Calculated properties

According to HSE06-D3(BJ)//r2SCAN+rVV10, bis(ethylbenzene)molybdenum adsorbed on chlorinated (-111) face of monoclinic-phase HfO2 with 2.3 singly coordinated and 6.9 bridging Cl ligands per nm² (slab cell with a surface area of 1.31 nm²) (remark: not checked against measurements; an electron probably moves on adsorption; includes the strain of a crowded layer; its electronic state is in doubt) has an adsorption energy for molecular (undissociated) adsorption, negative if favourable of -0.95 eV.